Computed values

Ag2ZnSiTe4 in I-4 by r²SCAN → formation enthalpy -0.23 eV/atom
Ag1 Cu1 in P-3m1, trigonal by RPA@r2SCAN → formation enthalpy 0.08 eV/atom
Al2 In3 N5 in I-4m2, tetragonal by r2SCAN+D4 → formation enthalpy -0.68 eV/atom
ScGa4AlN6 in P3m1 by PBEsol → formation enthalpy -0.88 eV/atom
Y2Si3 in Imm2 by r²SCAN → formation enthalpy -0.69 eV/atom
Al4 Ru5 Ta1 in P4/mmm, tetragonal by r²SCAN → formation enthalpy -0.73 eV/atom
Ge1 Ta1 V1 in Fmmm, orthorhombic by HSE06 → formation enthalpy -0.27 eV/atom
Br1 F2 K1 in R-3m, rhombohedral by PBEsol → formation enthalpy -1.84 eV/atom